Relaxed structures from a DFT study of Nb at the coincidence interface of Rh(111) with β-Si3N4(0001)

They can include metastable forms and reference structures, such as a clean host or a free molecule. Learned potentials proposed many of the starting structures, and made any amorphous part.

A slab (N96NbRh125Si72), relaxed in r2SCAN with the first 67 atoms held:
294
Lattice="13.4368 0 0 -6.7184 11.6366 0 0 0 34" pbc="T T F"
N 11.208 1.063 15.329
N 2.041 1.396 15.323
N 6.912 1.42 15.329
N 4.489 4.951 15.323
N 0.187 5.293 15.323
N 8.804 5.268 15.328
N -2.246 8.872 15.328
N 6.876 9.137 15.328
N 2.033 9.157 15.329
Si 5.164 1.599 15.392
Si -1.199 2.487 15.392
Si 9.484 3.669 15.429
Si -1.53 5.523 15.445
Si 5.546 6.323 15.445
Si 2.751 7.554 15.392
Si 5.152 9.348 15.429
Si -1.201 10.26 15.429
Si -4.018 11.432 15.445
N -2.229 3.907 15.501
N 4.496 7.736 15.501
N -2.269 11.634 15.501
N 2.239 3.88 16.629
N 8.957 0.001 16.717
Si 1.521 2.249 16.732
N -0.155 2.424 16.71
N 4.697 2.535 16.71
Si 4.01 4.074 16.732
Si 1.185 5.317 16.732
N 2.175 6.682 16.71
N -4.48 7.759 16.713
Si 10.708 0.245 16.761
Si 7.87 1.396 16.761
N 9.006 2.753 16.848
Si 8.342 6.039 16.802
N 6.59 6.101 16.846
N -1.86 6.539 16.846
Si -2.683 8.087 16.802
Si 7.775 9.151 16.802
Si 1.574 9.999 16.761
N 4.597 10.22 16.848
N -0.169 10.304 16.848
N -4.733 10.638 16.846
Rh 6.217 4.757 18.527
Rh -0.51 6.887 18.527
Rh -5.709 11.633 18.527
Rh 10.272 2.327 18.563
Rh 8.904 4.658 18.646
Rh -1.767 9.263 18.646
Rh 3.595 9.336 18.563
Rh 6.298 9.356 18.646
Rh -0.433 11.614 18.563
Rh -0.466 2.344 18.696
Rh 4.921 2.306 18.696
Rh 2.261 6.99 18.696
Rh 3.647 0.03 18.823
Rh 8.957 0.001 18.842
Rh 11.728 0.05 18.779
Rh 7.529 2.376 18.779
Rh -1.799 4.586 18.823
Rh -3.114 6.835 18.813
Rh 4.869 7.025 18.823
Rh 7.474 7.038 18.813
Rh 0.896 9.214 18.779
Rh -4.362 9.404 18.813
Rh 2.267 2.317 18.878
Rh 0.871 4.637 18.878
Rh 3.578 4.686 18.878
Nb 6.79 11.321 6.069
N 4.386 0.025 6.498
N 11.179 3.858 6.516
N 4.501 7.766 6.498
Si 5.144 9.467 6.637
N 11.66 0.903 6.749
N 6.891 1.43 6.708
N 4.493 4.92 6.711
N 0.2 5.245 6.685
N 8.727 5.314 6.694
N -2.237 8.811 6.702
N 2.042 9.17 6.685
Si -4.154 11.383 6.664
N 1.534 1.144 6.826
Si 2.818 7.787 6.926
N 6.893 9.512 6.867
Si -1.478 10.204 6.943
Si 5.303 1.412 6.96
Si -1.349 2.469 7.021
Si 9.483 3.933 6.957
Si -1.376 5.334 6.951
Si 5.268 6.301 6.97
N 8.994 0.034 8.005
Si 7.91 1.418 8.044
N 2.236 3.84 8.035
Si 1.206 5.278 8.046
Si 1.539 10.046 8.026
Si 10.744 0.149 8.091
Si 1.485 2.261 8.132
Si 3.985 4.059 8.059
Si 8.228 6.159 8.069
N 2.279 6.696 8.136
N 8.946 7.753 8.069
Si -2.738 7.963 8.059
N -0.237 10.293 8.136
N 4.614 2.402 8.163
N 9.037 2.814 8.15
N -2.063 6.305 8.161
N 6.479 6.422 8.166
Si 7.972 9.186 8.181
N 4.61 10.16 8.2
N -4.375 10.542 8.228
N -0.239 2.638 8.266
N 4.503 -0.001 9.584
N 11.232 1.018 9.577
N 1.975 1.407 9.597
N 6.968 1.479 9.57
Si 5.21 1.61 9.628
Si 9.423 3.715 9.641
N 11.177 3.903 9.592
N 4.507 4.869 9.577
N 8.666 5.294 9.579
N 0.244 5.354 9.571
Si -1.504 5.51 9.64
Si 5.499 6.322 9.639
Si 2.697 7.587 9.61
N 4.457 7.742 9.57
N -2.199 8.749 9.582
N 1.952 9.183 9.558
N 6.946 9.202 9.614
Si 5.189 9.353 9.606
Si -1.195 10.196 9.624
Si -3.974 11.452 9.624
Si -1.229 2.477 9.688
N 8.961 0.001 11.005
Si 10.707 0.176 11.023
Si 7.925 1.419 11.019
Si 1.533 2.272 11.04
N 4.71 2.459 11.049
N 2.237 3.881 11.018
Si 3.987 4.066 11.023
Si 1.202 5.303 11.021
Si 8.24 6.158 11.031
N 2.224 6.734 11.041
N -4.479 7.762 11.03
Si -2.732 7.953 11.03
Si 1.527 10.031 11.012
N -0.224 2.46 11.081
N 8.954 2.85 11.06
N -2.01 6.345 11.066
N 6.488 6.331 11.063
Si 7.922 9.185 11.051
N -0.222 10.209 11.057
N 4.71 10.209 11.055
N -4.477 10.609 11.072
N 4.479 0 12.518
N 11.212 1.022 12.469
N 2 1.409 12.479
N 6.946 1.442 12.466
Si 5.191 1.607 12.495
Si -1.208 2.46 12.516
Si 9.449 3.695 12.514
N -2.242 3.883 12.519
N 4.498 4.905 12.469
N 0.219 5.326 12.467
N 8.719 5.293 12.473
Si -1.53 5.495 12.522
Si 5.518 6.338 12.521
Si 2.731 7.573 12.489
N 4.48 7.757 12.512
N -2.223 8.789 12.477
N 1.999 9.175 12.463
N 6.938 9.199 12.488
Si 5.188 9.366 12.508
Si -1.202 10.221 12.509
Si -3.989 11.443 12.523
N 8.957 0 13.931
Si 10.705 0.182 13.913
Si 7.923 1.422 13.911
Si 1.527 2.271 13.914
N -0.225 2.452 13.931
N 4.71 2.46 13.922
N 2.239 3.882 13.919
Si 3.992 4.067 13.909
Si 1.201 5.307 13.908
Si 8.258 6.147 13.925
N 2.234 6.731 13.918
N -4.479 7.759 13.941
Si -2.732 7.962 13.924
Si 7.911 9.172 13.93
Si 1.524 10.029 13.909
N 8.96 2.844 13.953
N 6.508 6.318 13.96
N -2.008 6.359 13.961
N -0.224 10.219 13.952
N 4.697 10.212 13.954
N -4.5 10.599 13.965
Rh 11.618 1.544 20.849
Rh 2.249 8.556 20.849
Rh 0.89 1.524 20.922
Rh 6.286 1.526 20.85
Rh 4.948 3.885 20.922
Rh 0.877 6.218 20.921
Rh 8.921 6.186 20.914
Rh -3.104 8.508 20.913
Rh 4.916 8.554 20.949
Rh 7.617 8.569 20.913
Rh 3.631 1.54 20.979
Rh 8.952 1.556 20.959
Rh -0.479 3.837 20.98
Rh 2.238 3.872 21.031
Rh 7.598 3.89 20.963
Rh 10.286 3.852 20.952
Rh -1.786 6.184 20.963
Rh 3.565 6.249 20.98
Rh 6.25 6.205 20.964
Rh -0.453 8.508 20.964
Rh 0.889 10.849 20.958
Rh -4.467 10.873 20.963
Rh -1.767 10.855 20.953
Rh 3.593 10.857 20.961
Rh 6.292 10.863 20.966
Rh -0.441 0.772 23.133
Rh 2.244 0.773 23.149
Rh 4.942 0.772 23.14
Rh 7.616 0.775 23.129
Rh 10.303 0.767 23.128
Rh 6.266 3.104 23.133
Rh 8.947 3.105 23.143
Rh 11.637 3.083 23.143
Rh -0.449 5.42 23.149
Rh 4.921 5.428 23.149
Rh 10.289 5.416 23.131
Rh 0.89 7.746 23.134
Rh 3.574 7.767 23.14
Rh 6.268 7.768 23.129
Rh 8.957 7.752 23.093
Rh -3.122 10.074 23.132
Rh -0.45 10.068 23.144
Rh 2.234 10.079 23.13
Rh 4.938 10.086 23.145
Rh 0.886 3.099 23.166
Rh 3.585 3.09 23.167
Rh 2.244 5.433 23.165
Rh 7.595 5.434 23.152
Rh -1.791 7.733 23.152
Rh -5.806 10.091 23.155
Rh -0.458 2.318 25.312
Rh 2.241 2.321 25.338
Rh 4.934 2.316 25.312
Rh 7.611 2.317 25.324
Rh 10.294 2.318 25.304
Rh -1.798 4.644 25.324
Rh 0.894 4.646 25.338
Rh 3.58 4.65 25.336
Rh 6.268 4.643 25.323
Rh 8.953 4.648 25.319
Rh -3.144 6.972 25.298
Rh -0.443 6.977 25.323
Rh 2.241 6.987 25.311
Rh 4.925 6.983 25.324
Rh 7.614 6.986 25.297
Rh -4.472 9.298 25.3
Rh -1.789 9.3 25.32
Rh 0.9 9.304 25.324
Rh 3.584 9.31 25.304
Rh 6.272 9.305 25.32
Rh -5.828 11.635 25.324
Rh -3.129 11.627 25.324
Rh -0.444 11.628 25.304
Rh 2.239 11.63 25.312
Rh 4.924 11.635 25.324
Rh 0.895 1.548 27.476
Rh 3.587 1.544 27.479
Rh 6.271 1.544 27.472
Rh 8.954 1.545 27.47
Rh 11.64 1.551 27.471
Rh -0.455 3.874 27.481
Rh 2.239 3.876 27.492
Rh 4.926 3.875 27.475
Rh 7.612 3.878 27.478
Rh 10.298 3.877 27.475
Rh -1.791 6.205 27.46
Rh 0.896 6.205 27.474
Rh 3.584 6.209 27.479
Rh 6.272 6.202 27.46
Rh 8.956 6.206 27.46
Rh -3.139 8.528 27.462
Rh -0.449 8.528 27.479
Rh 2.243 8.533 27.471
Rh 4.927 8.532 27.475
Rh 7.617 8.529 27.463
Rh -4.483 10.858 27.462
Rh -1.791 10.856 27.476
Rh 0.899 10.858 27.471
Rh 3.581 10.862 27.472
Rh 6.271 10.859 27.478

A slab (N96NbRh124Si72), relaxed in r2SCAN with the first 67 atoms held:
293
Lattice="13.4368 0 0 -6.7184 11.6366 0 0 0 34" pbc="T T F"
N 11.208 1.063 15.329
N 2.041 1.396 15.323
N 6.912 1.42 15.329
N 4.489 4.951 15.323
N 0.187 5.293 15.323
N 8.804 5.268 15.328
N -2.246 8.872 15.328
N 6.876 9.137 15.328
N 2.033 9.157 15.329
Si 5.164 1.599 15.392
Si -1.199 2.487 15.392
Si 9.484 3.669 15.429
Si -1.53 5.523 15.445
Si 5.546 6.323 15.445
Si 2.751 7.554 15.392
Si 5.152 9.348 15.429
Si -1.201 10.26 15.429
Si -4.018 11.432 15.445
N -2.229 3.907 15.501
N 4.496 7.736 15.501
N -2.269 11.634 15.501
N 2.239 3.88 16.629
N 8.957 0.001 16.717
Si 1.521 2.249 16.732
N -0.155 2.424 16.71
N 4.697 2.535 16.71
Si 4.01 4.074 16.732
Si 1.185 5.317 16.732
N 2.175 6.682 16.71
N -4.48 7.759 16.713
Si 10.708 0.245 16.761
Si 7.87 1.396 16.761
N 9.006 2.753 16.848
Si 8.342 6.039 16.802
N 6.59 6.101 16.846
N -1.86 6.539 16.846
Si -2.683 8.087 16.802
Si 7.775 9.151 16.802
Si 1.574 9.999 16.761
N 4.597 10.22 16.848
N -0.169 10.304 16.848
N -4.733 10.638 16.846
Rh 6.217 4.757 18.527
Rh -0.51 6.887 18.527
Rh -5.709 11.633 18.527
Rh 10.272 2.327 18.563
Rh 8.904 4.658 18.646
Rh -1.767 9.263 18.646
Rh 3.595 9.336 18.563
Rh 6.298 9.356 18.646
Rh -0.433 11.614 18.563
Rh -0.466 2.344 18.696
Rh 4.921 2.306 18.696
Rh 2.261 6.99 18.696
Rh 3.647 0.03 18.823
Rh 8.957 0.001 18.842
Rh 11.728 0.05 18.779
Rh 7.529 2.376 18.779
Rh -1.799 4.586 18.823
Rh -3.114 6.835 18.813
Rh 4.869 7.025 18.823
Rh 7.474 7.038 18.813
Rh 0.896 9.214 18.779
Rh -4.362 9.404 18.813
Rh 2.267 2.317 18.878
Rh 0.871 4.637 18.878
Rh 3.578 4.686 18.878
N 4.478 -0.001 6.502
N 11.195 3.881 6.501
N 4.48 7.76 6.502
N 11.188 1.039 6.701
N 2.023 1.425 6.703
N 6.942 1.414 6.701
N 4.473 4.921 6.703
N 0.22 5.294 6.703
N 8.74 5.308 6.708
N -2.248 8.796 6.708
N 2.022 9.186 6.701
N 6.943 9.172 6.708
Si 5.361 1.446 6.944
Si 12.006 2.394 6.943
Si 2.786 7.801 6.943
Si 2.787 0.04 6.952
Si 9.504 3.922 6.95
Si -1.36 5.325 6.952
Si 5.29 6.274 6.952
Si 5.361 9.204 6.95
Si -1.43 10.15 6.95
N 8.957 0.001 8.096
Si 10.698 0.184 8.064
Si 7.929 1.417 8.064
Si 1.528 2.28 8.065
N 2.239 3.88 8.097
Si 3.98 4.064 8.065
Si 1.208 5.296 8.065
Si 8.245 6.16 8.071
N -4.48 7.759 8.105
Si -2.739 7.942 8.071
Si 7.929 9.175 8.071
Si 1.527 10.039 8.065
N 4.666 2.42 8.159
N -0.239 2.508 8.159
N 9.008 2.833 8.166
N -2.054 6.299 8.169
N 6.48 6.388 8.169
N 2.29 6.712 8.159
N 4.666 10.178 8.166
N -0.239 10.266 8.166
N -4.428 10.589 8.169
N 4.478 0.001 9.572
N 11.226 0.994 9.583
N 1.965 1.417 9.585
N 6.963 1.47 9.583
Si 5.214 1.614 9.627
Si -1.211 2.437 9.627
Si 9.432 3.71 9.636
N -2.241 3.88 9.572
N 4.508 4.874 9.585
N 0.243 5.348 9.585
N 8.683 5.297 9.59
Si -1.506 5.494 9.639
Si 5.509 6.316 9.639
Si 2.714 7.59 9.627
N 4.479 7.759 9.572
N -2.21 8.752 9.59
N 1.964 9.177 9.583
N 6.962 9.227 9.59
Si 5.214 9.372 9.637
Si -1.211 10.194 9.637
Si -4.005 11.467 9.639
N 8.957 0.001 11.034
Si 10.702 0.186 11.025
Si 7.925 1.42 11.025
Si 1.527 2.274 11.025
N 2.239 3.88 11.038
Si 3.985 4.066 11.025
Si 1.204 5.299 11.025
Si 8.246 6.154 11.033
N -4.48 7.759 11.045
Si -2.735 7.946 11.033
Si 7.923 9.177 11.033
Si 1.526 10.034 11.025
N -0.227 2.454 11.051
N 4.706 2.457 11.051
N 8.956 2.849 11.064
N -2.013 6.338 11.068
N 6.493 6.333 11.068
N 2.237 6.728 11.051
N -0.227 10.213 11.064
N 4.706 10.214 11.064
N -4.483 10.606 11.068
N 4.475 -0.001 12.518
N 11.214 1.024 12.472
N 1.995 1.408 12.473
N 6.943 1.444 12.472
Si 5.189 1.607 12.495
Si -1.205 2.462 12.495
Si 9.451 3.693 12.513
N -2.24 3.884 12.518
N 4.502 4.904 12.473
N 0.22 5.328 12.473
N 8.719 5.291 12.48
Si -1.53 5.494 12.521
Si 5.521 6.337 12.521
Si 2.732 7.572 12.495
N 4.481 7.757 12.518
N -2.223 8.787 12.48
N 1.996 9.172 12.472
N 6.939 9.199 12.48
Si 5.189 9.364 12.513
Si -1.205 10.22 12.513
Si -3.993 11.446 12.521
N 8.957 0.001 13.94
Si 10.706 0.185 13.911
Si 7.924 1.423 13.911
Si 1.523 2.269 13.908
N -0.227 2.453 13.924
N 4.707 2.458 13.924
N 2.239 3.88 13.927
Si 3.992 4.066 13.908
Si 1.202 5.305 13.908
Si 8.258 6.146 13.924
N 2.236 6.729 13.924
N -4.48 7.759 13.948
Si -2.733 7.96 13.924
Si 7.91 9.171 13.924
Si 1.524 10.032 13.911
N 8.962 2.843 13.956
N 6.509 6.32 13.964
N -2.009 6.358 13.964
N -0.225 10.221 13.957
N 4.697 10.213 13.956
N -4.502 10.599 13.964
Rh 6.285 1.527 20.85
Rh 11.619 1.547 20.848
Rh 2.248 8.554 20.849
Rh 0.889 1.524 20.921
Rh 4.946 3.886 20.921
Rh 0.877 6.217 20.921
Rh 8.922 6.19 20.916
Rh -3.106 8.506 20.915
Rh 7.617 8.569 20.921
Rh -1.763 10.859 20.946
Rh 3.629 1.541 20.978
Rh 8.953 1.557 20.957
Rh -0.479 3.838 20.98
Rh 2.237 3.873 21.032
Rh 7.598 3.89 20.956
Rh 10.288 3.855 20.951
Rh -1.786 6.184 20.962
Rh 3.565 6.249 20.979
Rh 6.249 6.209 20.967
Rh -0.453 8.505 20.963
Rh 4.918 8.551 20.952
Rh 0.89 10.848 20.958
Rh -4.47 10.872 20.964
Rh 3.592 10.857 20.955
Rh 6.295 10.862 20.967
Rh -0.44 0.767 23.138
Rh 4.943 0.774 23.138
Rh 7.616 0.777 23.128
Rh 10.302 0.769 23.125
Rh 6.264 3.103 23.128
Rh 8.947 3.103 23.141
Rh 11.636 3.084 23.143
Rh 7.594 5.416 23.126
Rh 10.284 5.421 23.135
Rh 0.889 7.747 23.133
Rh 3.578 7.768 23.143
Rh 6.269 7.77 23.141
Rh 8.955 7.755 23.105
Rh -3.107 10.082 23.101
Rh -0.448 10.068 23.141
Rh 2.232 10.079 23.126
Rh 4.926 10.095 23.119
Rh 2.242 0.769 23.152
Rh 0.886 3.099 23.166
Rh 3.585 3.091 23.167
Rh -0.451 5.421 23.15
Rh 2.244 5.435 23.166
Rh 4.925 5.432 23.152
Rh -1.798 7.735 23.157
Rh -5.806 10.088 23.166
Rh -0.46 2.316 25.312
Rh 2.241 2.318 25.338
Rh 4.936 2.314 25.306
Rh 7.609 2.322 25.323
Rh 10.29 2.317 25.299
Rh -1.802 4.645 25.323
Rh 0.893 4.646 25.339
Rh 6.272 4.643 25.316
Rh 8.947 4.649 25.312
Rh 3.581 4.651 25.336
Rh -3.148 6.976 25.314
Rh -0.446 6.98 25.323
Rh 2.241 6.989 25.311
Rh 4.925 6.986 25.338
Rh 7.612 6.993 25.347
Rh -1.794 9.305 25.314
Rh 0.9 9.308 25.314
Rh 3.586 9.315 25.298
Rh -5.829 11.632 25.34
Rh -3.125 11.622 25.316
Rh -0.447 11.627 25.304
Rh 2.242 11.629 25.311
Rh 4.921 11.631 25.317
Rh -4.483 9.296 25.351
Rh 6.28 9.298 25.366
Rh 0.893 1.548 27.48
Rh 6.275 1.542 27.469
Rh 8.949 1.543 27.468
Rh 3.604 1.568 27.483
Rh 11.621 1.574 27.476
Rh -0.451 3.877 27.48
Rh 2.232 3.88 27.492
Rh 4.911 3.852 27.48
Rh 7.611 3.887 27.473
Rh 10.313 3.854 27.481
Rh -1.794 6.207 27.465
Rh 0.894 6.201 27.474
Rh 3.583 6.209 27.484
Rh 6.247 6.199 27.482
Rh 8.976 6.202 27.483
Rh -3.124 8.516 27.484
Rh -0.414 8.53 27.483
Rh 2.207 8.534 27.476
Rh 4.913 8.518 27.498
Nb 7.613 8.532 27.485
Rh -4.485 10.877 27.482
Rh -1.8 10.852 27.471
Rh 0.899 10.864 27.467
Rh 3.588 10.857 27.468
Rh 6.275 10.875 27.5

A slab (N96NbRh125Si72), relaxed in r2SCAN with the first 67 atoms held:
294
Lattice="13.4368 0 0 -6.7184 11.6366 0 0 0 34" pbc="T T F"
N 11.208 1.063 15.329
N 2.041 1.396 15.323
N 6.912 1.42 15.329
N 4.489 4.951 15.323
N 0.187 5.293 15.323
N 8.804 5.268 15.328
N -2.246 8.872 15.328
N 6.876 9.137 15.328
N 2.033 9.157 15.329
Si 5.164 1.599 15.392
Si -1.199 2.487 15.392
Si 9.484 3.669 15.429
Si -1.53 5.523 15.445
Si 5.546 6.323 15.445
Si 2.751 7.554 15.392
Si 5.152 9.348 15.429
Si -1.201 10.26 15.429
Si -4.018 11.432 15.445
N -2.229 3.907 15.501
N 4.496 7.736 15.501
N -2.269 11.634 15.501
N 2.239 3.88 16.629
N 8.957 0.001 16.717
Si 1.521 2.249 16.732
N -0.155 2.424 16.71
N 4.697 2.535 16.71
Si 4.01 4.074 16.732
Si 1.185 5.317 16.732
N 2.175 6.682 16.71
N -4.48 7.759 16.713
Si 10.708 0.245 16.761
Si 7.87 1.396 16.761
N 9.006 2.753 16.848
Si 8.342 6.039 16.802
N 6.59 6.101 16.846
N -1.86 6.539 16.846
Si -2.683 8.087 16.802
Si 7.775 9.151 16.802
Si 1.574 9.999 16.761
N 4.597 10.22 16.848
N -0.169 10.304 16.848
N -4.733 10.638 16.846
Rh 6.217 4.757 18.527
Rh -0.51 6.887 18.527
Rh -5.709 11.633 18.527
Rh 10.272 2.327 18.563
Rh 8.904 4.658 18.646
Rh -1.767 9.263 18.646
Rh 3.595 9.336 18.563
Rh 6.298 9.356 18.646
Rh -0.433 11.614 18.563
Rh -0.466 2.344 18.696
Rh 4.921 2.306 18.696
Rh 2.261 6.99 18.696
Rh 3.647 0.03 18.823
Rh 8.957 0.001 18.842
Rh 11.728 0.05 18.779
Rh 7.529 2.376 18.779
Rh -1.799 4.586 18.823
Rh -3.114 6.835 18.813
Rh 4.869 7.025 18.823
Rh 7.474 7.038 18.813
Rh 0.896 9.214 18.779
Rh -4.362 9.404 18.813
Rh 2.267 2.317 18.878
Rh 0.871 4.637 18.878
Rh 3.578 4.686 18.878
N 4.498 0.014 6.478
Nb 0.279 0.356 6.537
N 11.187 3.81 6.472
N 4.495 7.776 6.516
Si -1.169 2.343 6.565
Si -4.006 11.379 6.583
N 6.934 1.461 6.703
N 4.478 4.926 6.697
N 0.189 5.247 6.72
N 8.734 5.27 6.714
N -2.271 8.838 6.698
N 2.054 9.206 6.684
N 11.511 0.801 6.795
N 6.816 9.625 6.78
N 1.962 1.324 6.859
Si -1.4 5.26 6.945
Si 2.78 7.803 6.94
Si -1.426 10.182 6.929
Si 5.351 1.43 6.955
Si 9.528 3.895 6.954
Si 5.288 6.277 6.963
Si 5.241 9.261 7.014
N 8.906 7.782 8.026
Si -2.762 7.953 8.04
N 8.947 0.017 8.063
Si 10.678 0.168 8.127
Si 7.913 1.432 8.063
N -0.191 2.364 8.137
N 2.264 3.917 8.095
Si 4.007 4.072 8.071
Si 1.194 5.306 8.062
Si 8.249 6.152 8.059
N -2.079 6.294 8.14
N 2.275 6.721 8.146
Si 7.912 9.23 8.097
Si 1.526 10.045 8.056
N -0.232 10.257 8.149
Si 1.585 2.341 8.176
N 4.64 2.417 8.156
N 9.042 2.801 8.165
N 6.48 6.434 8.161
N -4.458 10.61 8.174
N 4.538 10.134 8.27
N -2.214 3.874 9.537
N 11.204 0.994 9.6
N 2.029 1.441 9.621
N 6.957 1.479 9.58
Si 5.205 1.607 9.626
Si -1.199 2.407 9.581
Si 9.456 3.702 9.627
N 4.528 4.871 9.584
N 0.244 5.348 9.578
N 8.69 5.295 9.578
Si -1.509 5.496 9.622
Si 5.51 6.319 9.65
Si 2.696 7.59 9.63
N 4.463 7.74 9.589
N -2.225 8.745 9.567
N 1.951 9.176 9.575
N 6.932 9.223 9.593
Si -1.212 10.184 9.621
Si -3.986 11.467 9.605
N -2.225 11.627 9.558
Si 5.18 9.348 9.693
N 8.947 -0.001 11.024
Si 10.689 0.187 11.047
Si 7.922 1.426 11.022
N -0.227 2.439 11.032
N 4.707 2.456 11.049
N 2.24 3.885 11.033
Si 3.989 4.064 11.03
Si 1.2 5.299 11.028
Si 8.251 6.152 11.028
N 2.228 6.73 11.048
N 8.953 7.761 11.017
Si -2.736 7.944 11.021
Si 7.924 9.186 11.033
Si 1.516 10.031 11.024
Si 1.53 2.275 11.051
N 8.964 2.851 11.055
N -2.014 6.337 11.053
N 6.498 6.334 11.066
N -0.234 10.2 11.053
N 4.693 10.214 11.097
N -4.487 10.617 11.052
N 11.209 1.027 12.478
N 1.996 1.409 12.485
N 6.944 1.447 12.468
Si 5.189 1.606 12.496
Si -1.203 2.462 12.485
Si 9.453 3.693 12.51
N -2.239 3.884 12.502
N 4.503 4.904 12.47
N 0.218 5.326 12.469
N 8.722 5.293 12.474
Si -1.532 5.495 12.514
Si 5.523 6.336 12.525
Si 2.73 7.572 12.497
N 4.483 7.755 12.517
N -2.228 8.784 12.469
N 1.994 9.171 12.468
N 6.941 9.2 12.479
Si 5.191 9.363 12.535
Si -1.21 10.217 12.507
Si -3.995 11.444 12.515
N -2.244 11.635 12.509
N 8.956 0 13.933
Si 10.703 0.187 13.919
Si 7.923 1.425 13.912
Si 1.521 2.271 13.917
N -0.229 2.455 13.918
N 4.707 2.458 13.921
N 2.238 3.881 13.92
Si 3.991 4.066 13.912
Si 1.2 5.304 13.91
Si 8.261 6.145 13.925
N 2.234 6.729 13.921
N -4.479 7.758 13.937
Si -2.732 7.961 13.923
Si 7.913 9.171 13.927
Si 1.521 10.03 13.912
N -0.228 10.219 13.949
N 8.962 2.844 13.951
N 6.511 6.319 13.961
N -2.008 6.358 13.957
N 4.696 10.215 13.963
N -4.5 10.599 13.96
Rh 6.286 1.526 20.85
Rh 11.618 1.545 20.849
Rh 2.249 8.556 20.849
Rh 0.89 1.524 20.922
Rh 4.948 3.885 20.922
Rh 0.877 6.218 20.921
Rh 8.922 6.186 20.914
Rh -3.104 8.508 20.913
Rh 4.916 8.554 20.949
Rh 7.617 8.569 20.913
Rh 3.631 1.54 20.979
Rh 8.952 1.556 20.959
Rh -0.479 3.837 20.98
Rh 2.238 3.872 21.031
Rh 7.598 3.89 20.963
Rh 10.286 3.852 20.952
Rh -1.786 6.184 20.963
Rh 3.565 6.249 20.98
Rh 6.25 6.205 20.964
Rh -0.453 8.508 20.964
Rh 0.889 10.849 20.958
Rh -4.467 10.873 20.964
Rh -1.767 10.855 20.953
Rh 3.593 10.857 20.961
Rh 6.292 10.863 20.966
Rh -0.441 0.772 23.133
Rh 2.244 0.773 23.149
Rh 4.942 0.772 23.14
Rh 7.616 0.775 23.129
Rh 10.303 0.767 23.128
Rh 6.266 3.104 23.133
Rh 8.947 3.105 23.143
Rh 11.637 3.083 23.143
Rh -0.449 5.42 23.149
Rh 4.921 5.428 23.148
Rh 10.289 5.416 23.131
Rh 0.89 7.746 23.134
Rh 3.574 7.767 23.14
Rh 6.268 7.768 23.129
Rh 8.957 7.752 23.093
Rh -3.122 10.074 23.132
Rh -0.45 10.068 23.144
Rh 2.234 10.079 23.13
Rh 4.938 10.086 23.145
Rh 0.886 3.099 23.166
Rh 3.585 3.09 23.166
Rh 2.244 5.433 23.165
Rh 7.595 5.434 23.152
Rh -1.791 7.733 23.152
Rh -5.806 10.091 23.155
Rh -0.458 2.318 25.312
Rh 2.241 2.321 25.338
Rh 4.934 2.316 25.312
Rh 7.611 2.317 25.323
Rh 10.294 2.318 25.304
Rh -1.798 4.643 25.324
Rh 0.894 4.646 25.338
Rh 3.58 4.65 25.336
Rh 6.268 4.643 25.323
Rh 8.953 4.648 25.319
Rh -3.144 6.972 25.298
Rh -0.443 6.977 25.323
Rh 2.241 6.987 25.311
Rh 4.925 6.983 25.324
Rh 7.614 6.986 25.298
Rh -4.472 9.298 25.3
Rh -1.789 9.3 25.32
Rh 0.9 9.304 25.324
Rh 3.584 9.31 25.304
Rh 6.272 9.305 25.32
Rh -5.828 11.635 25.324
Rh -3.129 11.627 25.324
Rh -0.444 11.628 25.304
Rh 2.239 11.63 25.312
Rh 4.924 11.635 25.324
Rh 0.895 1.548 27.476
Rh 3.587 1.544 27.479
Rh 6.271 1.544 27.471
Rh 8.955 1.545 27.47
Rh 11.64 1.551 27.471
Rh -0.455 3.874 27.481
Rh 2.239 3.876 27.492
Rh 4.926 3.875 27.475
Rh 7.612 3.878 27.478
Rh 10.298 3.877 27.475
Rh -1.791 6.205 27.46
Rh 0.896 6.205 27.474
Rh 3.584 6.209 27.479
Rh 6.272 6.202 27.46
Rh 8.956 6.206 27.46
Rh -3.139 8.528 27.462
Rh -0.449 8.528 27.479
Rh 2.243 8.533 27.471
Rh 4.927 8.532 27.475
Rh 7.617 8.529 27.463
Rh -4.483 10.858 27.462
Rh -1.791 10.856 27.476
Rh 0.899 10.858 27.471
Rh 3.581 10.862 27.472
Rh 6.271 10.859 27.478
